DFT results

Compound  Space group  System  Theory  Remark  Result
HfNb2O8Ti  Pm, #6  -  SevenNet-0 (machine-learned potential)  -  lowest optical-branch frequency at the BZ center (negative for an imaginary mode) 63.33 cm-1
MoN2Ti  P-3m1, #164  -  r2SCAN  -  density of states within about 0.2 eV of the Fermi energy 0.297 states/eV per atom; mean Fermi velocity ⟨vF⟩ 3.741 10⁵ m/s
CsCl-type GaIr  Pm-3m, #221  cell parameters taken from IrAl  PBE  -  mean nearest-neighbour distance 2.612 Å; average distance from the Ga site to its 8 nearest neighbors 2.612 Å
AsCuPtS2  Cmc2_1, #36  uniaxial [010] strain of -2.4%  r2SCAN  -  calculated energy gap 0.00 eV
Cu6TaNbTe8  P-42m  +1.6% biaxial strain in the (110) plane  PET-MAD-S 1.6 (machine-learned potential)  -  V/N 27.0 A^3/atom
Cs2SnBr6 (cesium tin(IV) bromide)  Fm-3m, #225  cell parameters taken from Cs2SnI6  r²SCAN0  -  calculated min. direct gap 3.838 eV
GeSb2Se2Te2  -  sheet, +1.5% uniaxial strain along a shortest lattice vector, other dimensions held  rVV10  -  lowest optical-branch frequency at the BZ center (negative for an imaginary mode) 27.53 cm-1
CoNiPt2  Pmmm, #47  ε_biax = -3% in the (001) plane  EAM (force field)  -  V/N 12.4 A^3/atom
Ge2Mn3Ru3  Amm2, #38  -  PBE  -  V/N 13.4 A^3/atom
PtSe2  -  sheet  SCAN  -  electron affinity 4.22 eV
O4TiV  Imm2, #44  -  revTPSS  doubtful: it includes the strain energy of another functional's geometry  formation enthalpy -2.61 eV per atom
chalcopyrite MgSiN2  I-42d  -  LDA  -  V/N 10.4 A^3/atom
Ga3SSeTe  -  2D sheet, biaxial strain ε∥ = +1.5%  r2SCAN  -  CBM effective mass 0.20 m0
As6B5In  Amm2, #38  -  GFN1-xTB (tight binding)  doubtful: it relaxed to a cell whose proportions differ from the given one's by over 8%  V/N 17.5 A^3/atom
GaS (gallium(II) sulfide)  -  2D sheet  HSE06@PBE  -  calculated min. direct gap 3.465 eV
CoMnTe2  P-3m1, #164  -  r2SCAN  -  density of states within about 0.2 eV of the Fermi energy 0.259 states/eV per atom; mean Fermi velocity ⟨vF⟩ 7.052 10⁵ m/s; electron spin polarization in an energy window around EF 90.33 %; maximum atom-resolved spin moment 4.113 μB